formula, symmetry, case, method, remark, result
Ca3Al2As4, C2/c, "Tm on Ca's site, site 4e at 0 0.1 0.25", r²SCAN with HSE06 band edges, -, non-4f unpaired-electron count for net charge +1 0.00; non-4f unpaired-electron count for net charge 0 1
BaDy2PdO5, P4/mbm, dysprosium vacancy defect, r²SCAN with HSE06 band edges, further charges may be stable, non-4f unpaired-electron count for net charge -1 0.00; non-4f unpaired-electron count for net charge -2 1; non-4f unpaired-electron count for net charge -3 0.00
DyBi2O4I, P4/mmm, Dy vacancy, r²SCAN with HSE06 band edges, -, non-4f unpaired-electron count for net charge -2 1; non-4f unpaired-electron count for net charge -3 0.00
Tb3CuSiSe7, P6_3, terbium-on-copper antisite defect, r²SCAN with HSE06 band edges, further charges may be stable, non-4f unpaired-electron count for net charge +2 0.00; non-4f unpaired-electron count for net charge +1 1
Li6Ho(BO3)3, P2_1/c, magnesium incorporated on the holmium sublattice, r²SCAN with HSE06 band edges, further charges may be stable, non-4f unpaired-electron count for net charge 0 1; non-4f unpaired-electron count for net charge -1 0.00
AgInW2O8, P2/c, Tm on Ag's site, r²SCAN with HSE06 band edges, further charges may be stable, non-4f unpaired-electron count for net charge +2 0.00; non-4f unpaired-electron count for net charge +1 1
RbSmO2, R-3m, samarium self-interstitial, r²SCAN with HSE06 band edges, further charges may be stable, non-4f unpaired-electron count for net charge +3 0.00; non-4f unpaired-electron count for net charge +2 1; non-4f unpaired-electron count for net charge +1 2
NdCuS2, P2_1/c, copper-on-neodymium antisite defect, r²SCAN with HSE06 band edges, further charges may be stable, non-4f unpaired-electron count for net charge 0 0.00; non-4f unpaired-electron count for net charge -1 1; non-4f unpaired-electron count for net charge -2 0.00
Cu3NbSe2S2, Cmm2, "terbium incorporated on the copper sublattice, Wyckoff position 4c at (0.25, 0.25, 0.48)", r²SCAN with HSE06 band edges, further charges may be stable, non-4f unpaired-electron count for net charge +2 0.00; non-4f unpaired-electron count for net charge +1 1; non-4f unpaired-electron count for net charge 0 0.00
AgCu2PSe4, I-42m, terbium incorporated on the silver sublattice, r²SCAN with HSE06 band edges, further charges may be stable, non-4f unpaired-electron count for net charge +2 0.00; non-4f unpaired-electron count for net charge +1 1; non-4f unpaired-electron count for net charge 0 0.00
CsHoCdTe3, Cmcm, praseodymium incorporated on the cadmium sublattice, r²SCAN+rVV10 with HSE06 band edges, -, non-4f unpaired-electron count for net charge +1 0.00; non-4f unpaired-electron count for net charge 0 1; non-4f unpaired-electron count for net charge -1 0.00
Mg2CdS3, Fdd2, samarium incorporated on the cadmium sublattice, r²SCAN with HSE06 band edges, further charges may be stable, non-4f unpaired-electron count for net charge +1 0.00; non-4f unpaired-electron count for net charge 0 1
defect chalcopyrite ZnAl2Te4, -, neodymium incorporated on the zinc sublattice, r²SCAN+rVV10 with HSE06 band edges, -, non-4f unpaired-electron count for net charge +1 0.00; non-4f unpaired-electron count for net charge 0 1; non-4f unpaired-electron count for net charge -1 0.00
beta-AgVO3, Cm, "Tm on Ag's site, site 2a at 0.3 0 0.91", r²SCAN with HSE06 band edges, further charges may be stable, non-4f unpaired-electron count for net charge +2 0.00; non-4f unpaired-electron count for net charge +1 1; non-4f unpaired-electron count for net charge 0 2
CsK2Sb, Fm-3m, Sm on K's site, r²SCAN+rVV10 with HSE06 band edges, further charges may be stable, non-4f unpaired-electron count for net charge +2 0.00; non-4f unpaired-electron count for net charge +1 1
BaPdTeO6, P312, holmium incorporated on the palladium sublattice, r²SCAN with HSE06 band edges, further charges may be stable, non-4f unpaired-electron count for net charge 0 1; non-4f unpaired-electron count for net charge -1 0.00